First-principles data

Pb3GeSn2 (Imm2), (010)-oriented surface, 7.0 Å film by PBEsol → vacuum work function 4.50 eV
aluminum(III) oxide (Pbcn), (100)-oriented surface, 7.1 Å film by rigid-ion Morse (force field) → surface energy per unit area 2.58 J/m2; vs observed: Al2O3 (phase not stated): mean surface energy 0.905 J/m² (polycrystal)
In2GeSiO7 (Cm), neutral H interstitial, 33-atom cell, from the pure elements by SevenNet-l3i5 (machine-learned potential) → formation energy E_f 0.04 eV
ordered ZnTe0.75Se0.25 (P-43m) by PBE+U → direction-averaged hole mass mh (harmonic mean) 0.189 m_0, G_VRH 22.89 GPa, isotropic Young's modulus in the Voigt–Reuss–Hill (VRH) scheme 58.80 GPa, ω_max(Γ) of the simulation cell 180.0 cm^-1, energy of mixing ΔE_mix (reference states: ZnSe and ZnTe, both in space group F-43m) 15.80 meV per atom
brucite H2MgO2, nanosheet, 4 layers by vdW-DF-cx → EA 1.64 eV
CrGeTe2 (P-3m1), (10-10) surface, 3.6 Å film by LDA → vacuum work function 5.00 eV
WSeTe (P6_3mc), nanosheet, 3 layers by HSEsol → calculated lowest direct band-gap energy E_dir 0.822 eV
LaPd2Zn intermetallic (P6_3/mmc), neutral La vacancy, 32-atom cell by PBE → DOS within ~0.4 eV of EF 0.451 states/eV per atom